Formula	System	Method	Remark	Energy of the segregated solute minus that of the solute on a substitutional site in bulk CoSi2 [eV]
Cl substituting for Co at the Σ9 (221)[1-10] symmetric tilt grain boundary in fluorite CoSi2	solute replacing Co at 1.4 Å from the GB plane, coverage of 1 atom per 1.27 nm²	r²SCAN	not checked against measurements	0.33